Simulation summary

With r2SCAN on HSE06 geometries, we obtain for Zr$_{\mathrm{Al}}$-O$_{\mathrm{N}}$ in aluminium nitride (charge +1, spin 1/2, about Cs symmetry, nucleus: Al with 4 N at 1.88 to 1.90 Å, 3.28 Å from the atom with the most spin, mean of 2 alike) (remark: the isotropic part lacks core polarization) a ²⁷Al isotropic hyperfine coupling constant of 4.59 MHz and an axial part b of the aluminum-27 hyperfine interaction (A∥ = A$_{iso}$ + 2b) of 0.81 MHz.

Calculations on Zr$_{\mathrm{Al}}$-Cl$_{\mathrm{O}}$ in alpha-aluminium oxide (R$\bar{3}$c, No. 167) (charge +1, spin 1/2, about C1 symmetry, nucleus: Al with 6 O at 1.80 to 1.99 Å, 3.18 Å from the atom with the most spin) with HSE06 hybrid DFT (remark: the isotropic part lacks core polarization) yield a ²⁷Al isotropic hyperfine coupling constant of 15.0 MHz and an axial part b of the aluminum-27 hyperfine interaction (A∥ = A$_{iso}$ + 2b) of 0.80 MHz.